| Formula | Method | Shortest adsorbate-to-substrate C–Mo bond distance [Å] | Maximum C-H bond length within the adsorbate [Å] |
|---|---|---|---|
| CH3 on Mo(111) | rev-vdW-DF2 | 2.25 | 1.13 |